Q: What does PBEsol give for a neutral vacant Si site (Va_Si) (next to 6 Co, 1 Cr and 6 Si) in Co₃CrSi₄ (R3) (supercell size: 32 atoms, reference: pure elements)?
A: The defect formation energy is 2.88 eV.

Task: estimate the PBE0@PBE result for the (010) surface of SiGe (Ama2) (5.5 Å film, hydrogen-capped).
Answer: calculated band gap 3.33 eV
In the lab, Si0.5Ge0.5 (alloy, amorphous) shows an optical gap of 1.45 eV (film, hydrogenated a-Si,Ge:H, about 50 at.% Ge, glow discharge, Tauc plot).

Q: What does PBEsol give for the (100) surface of AgKS₄Sb₂ (C2) (17.1 Å thick)?
A: The ionization potential is 4.91 eV.

Task: estimate the PBEsol result for CoNiZr2O6 (R3).
Answer: energy of formation -2.22 eV per atom